Calculated properties

Formula, Symmetry, Functional, Fractional contribution of intermode tunnelling to κph at T = 300 K from the phonon Boltzmann equation in r2SCAN [%], "Mean relative phonon linewidth at 300 K (BTE, r2SCAN) [%]"
Mg3(SO4)2(OH)2, P43212, Boltzmann equation in r2SCAN, 39.76, 5.71